Within r2SCAN ΔSCF, a Zn atom (with a share of the trapped electrons; neighbours O at 1.99, 2.03 and 2.12 Å; nearest metal Ga at 2.46 Å; 4.63 Å from the defect) at interstitial H (charge -1; as a hydroxyl; nearest metals In at 2.6 Å, In at 2.6 Å, Ga at 2.7 Å, Ga at 2.8 Å and In at 2.8 Å) in amorphous InGaZnO4 of low density (5.24 g/cm³) (remark: not checked against measurements; a learned potential made the glass; metals trap two of the electrons, and in HSE06 such forms are almost never as stable as charge +1; without the cell's charged background, about 0.2 eV higher per unit of positive charge) is found to have a Zn 2p core-level binding energy shift relative to the Zn average in the defect-free film of -0.02 eV.